Simulation summary

r²SCAN ΔSCF on r²SCAN+rVV10 geometries gives a C atom (bonded to 3 H and N; C-N 1.50 Å; one of 3 alike) of intact adsorbed Hf(NEtMe)4 on beta-Si3N4 (0001) (clean surface) (surface coverage 0.67 nm⁻²) (remark: not checked against measurements; the surface is metastable, as it has a lower form; partly dissociated, with a bond stretched by over 18%) a core-level shift of C 1s, referenced to C bonded to 3 H and N in isolated Hf(NEtMe)4, mean of 4 such atoms of 0.37 eV, an initial-state C 1s chemical shift relative to C bonded to 3 H and N in gaseous Hf(NEtMe)4, averaged over 4 such sites of 1.45 eV and a C 1s CLS final-state contribution (ref. C bonded to 3 H and N, gaseous Hf(NEtMe)4, mean over 4 such atoms) of -1.08 eV. ωB97M-V//ωB97X-D3(BJ) gives gaseous WH4Br a GS spin multiplicity of 2.